DFT results

Within PBEsol, Na2Mg2AsP (P-4m2) (on the lattice of Na2Cd2AsP) is found to have an average electron effective mass of 0.11 m₀.
CaSiBr6 (R-3) was studied in HSE06 (remark: doubtful), where its hole effective mass (harmonic mean over directions) equals 2.625 m₀.